Calculated properties

[r²SCAN] Lu2HfZrN2O4 (space group C2): mean distance from the Lu site to its 5 nearest neighbours = 2.272 Å